Compound & Case & Functional & Remark & Average ion-clamped dielectric constant ε∞ \\
\hline
m-HfO₂ (P21/c) with 1.56% Se on the anion sublattice & fully relaxed Hf₃₂O₆₃Se supercell & DFT (PBEsol) & not checked against measurements & 5.12 \\
monoclinic P21/c HfO₂ co-doped with Y (6.25%) and Mo (3.12%) on the cation sublattice & relaxed lattice parameters and positions (zero stress), one Hf₂₉Y₂MoO₆₄ SQS, no configurational averaging & DFT (PBEsol) & not checked against measurements & 5.08 \\
O-deficient, Li-doped monoclinic HfO₂ (P21/c), 6.25% of cation sites holding Li and 4.69% of O sites empty for charge neutrality & relaxed lattice parameters and positions (zero stress), one Hf₃₀Li₂O₆₁ SQS, no configurational averaging & r2SCAN+rVV10 & not checked against measurements & 4.40 \\
Pca2₁ Hf₀.₅Zr₀.₅O₂ with Ca on 6.25% and Ta on 12.5% of the cation sites & relaxed lattice parameters and positions (zero stress), one Hf₁₃Zr₁₃Ta₄Ca₂O₆₄ SQS, no configurational averaging & DFT (PBEsol) & not checked against measurements & 5.36 \\
monoclinic (P21/c) HfO2 with Sc on 3.12% of the cation sites and P on 3.12% of the cation sites & stress-free, one quasi-random Hf30ScPO64 cell & DFT-LDA & not checked against measurements & 4.88 \\
La,H-codoped polar orthorhombic ZrO₂ (Pca2₁) with La on 3.12% of cation sites and H on 1.56% of anion sites & relaxed lattice parameters and positions (zero stress), one Zr₃₁LaO₆₃H SQS, no configurational averaging & DFT-LDA & not checked against measurements & 5.50 \\
Ti-doped m-Hf₀.₂₅Zr₀.₇₅O₂ (P21/c), 3.12 cat% Ti & relaxed lattice parameters and positions (zero stress), one Zr₂₄Hf₇TiO₆₄ SQS, no configurational averaging & r2SCAN+rVV10 & not checked against measurements & 4.88 \\
tetragonal (P42/nmc) Hf0.5Zr0.5O2 with Ti on 12.5% of the cation sites & clamped to the polar phase's (111) plane at +2% biaxial strain, in its own lowest orientation, one quasi-random Hf14Zr14Ti4O64 cell & r2SCAN+rVV10 & not checked against measurements; the tetragonal cell is distorted, and is tetragonal only on average & 5.01 \\
monoclinic (P21/c) HfO2 with La on 3.12% of the cation sites and H on 1.56% of the anion sites & stress-free, one quasi-random Hf31LaO63H cell & DFT (PBEsol) & not checked against measurements & 4.96 \\
polar orthorhombic (Pca21) Hf₀.₇₅Zr₀.₂₅O₂ with Si on 3.12% of the cation sites & relaxed lattice parameters and positions (zero stress), one Hf₂₃Zr₈SiO₆₄ SQS, no configurational averaging & DFT (PBEsol) & not checked against measurements & 5.19 \\
tetragonal P42/nmc ZrO₂ with Ge and Ce substituting 6.25% and 6.25% of the cations, respectively & relaxed lattice parameters and positions (zero stress), one Zr₂₈Ge₂Ce₂O₆₄ SQS, no configurational averaging & r2SCAN+rVV10 & not checked against measurements & 5.21 \\
Al,H-codoped polar orthorhombic HfO₂ (Pca2₁) with Al on 3.12% of cation sites and H on 1.56% of anion sites & relaxed lattice parameters and positions (zero stress), one Hf₃₁AlO₆₃H SQS, no configurational averaging & DFT-LDA & not checked against measurements & 5.14 \\
tetragonal P42/nmc HfO₂ with Ca and Ta substituting 6.25% and 12.5% of the cations, respectively & relaxed lattice parameters and positions (zero stress), one Hf₂₆Ta₄Ca₂O₆₄ SQS, no configurational averaging & r2SCAN+rVV10 & not checked against measurements; the tetragonal cell is distorted, and is tetragonal only on average & 4.71 \\
Pca2₁ HfO₂ with Al on 6.25% and Mo on 3.12% of the cation sites & relaxed lattice parameters and positions (zero stress), one Hf₂₉Al₂MoO₆₄ SQS, no configurational averaging & r2SCAN meta-GGA & not checked against measurements & 4.74 \\
tetragonal (P42/nmc) ZrO2 with Al on 6.25% of the cation sites and H on 3.12% of the anion sites & stress-free, one quasi-random Zr30Al2O62H2 cell & DFT-LDA & not checked against measurements & 5.50 \\
tetragonal (P42/nmc) HfO₂ with S on 1.56% of the anion sites & fully relaxed Hf₃₂O₆₃S supercell & DFT-LDA & not checked against measurements; the tetragonal cell is distorted, and is tetragonal only on average; the cell is held, and may deform if free & 5.24 \\
Pca21 ZrO₂ with S replacing 1.56% of the anions & fully relaxed Zr₃₂O₆₃S supercell & r2SCAN meta-GGA & not checked against measurements & 5.15 \\
monoclinic P21/c HfO₂ co-doped with Si (6.25%) and Ti (6.25%) on the cation sublattice & relaxed lattice parameters and positions (zero stress), one Hf₂₈Si₂Ti₂O₆₄ SQS, no configurational averaging & DFT-LDA & not checked against measurements; a more distorted form of the stress-free monoclinic phase is lower & 5.06 \\
tetragonal P42/nmc ZrO₂ with Si and Sn substituting 3.12% and 3.12% of the cations, respectively & relaxed lattice parameters and positions (zero stress), one Zr₃₀SiSnO₆₄ SQS, no configurational averaging & HSE06 hybrid DFT & not checked against measurements & 4.66 \\
lutetium-doped tetragonal HfO₂ (space group P42/nmc) with Lu on 6.25% of its cation sites and compensating vacancies on 1.56% of its O sites & εxx = εyy = -2% referred to the polar phase's (111) plane, this phase's own lowest-energy orientation, one SQS realization, Hf₃₀Lu₂O₆₃ & r2SCAN meta-GGA & not checked against measurements; the tetragonal cell is distorted, and is tetragonal only on average & 4.61 \\
t-phase ZrO₂ (space group P42/nmc) with 6.25 cation% Sn & εxx = εyy = 0% referred to the polar phase's (111) plane, this phase's own lowest-energy orientation, one SQS realization, Zr₃₀Sn₂O₆₄ & DFT-LDA & not checked against measurements & 5.55 \\
tetragonal P42/nmc HfO₂ with Y and W substituting 6.25% and 3.12% of the cations, respectively & relaxed lattice parameters and positions (zero stress), one Hf₂₉Y₂WO₆₄ SQS, no configurational averaging & HSE06 hybrid DFT & not checked against measurements; the tetragonal cell is distorted, and is tetragonal only on average & 4.43 \\
polar o-Hf₀.₂₅Zr₀.₇₅O₂ with 6.25% of the cations replaced by Al and 1.56% of the O sites left vacant as compensation & relaxed lattice parameters and positions (zero stress), one Zr₂₃Hf₇Al₂O₆₃ SQS, no configurational averaging & DFT (PBEsol) & not checked against measurements & 5.30 \\
monoclinic P21/c Hf₀.₅Zr₀.₅O₂ co-doped with Sr (3.12%) and W (3.12%) on the cation sublattice & relaxed lattice parameters and positions (zero stress), one Hf₁₅Zr₁₅SrWO₆₄ SQS, no configurational averaging & r2SCAN meta-GGA & not checked against measurements & 4.75 \\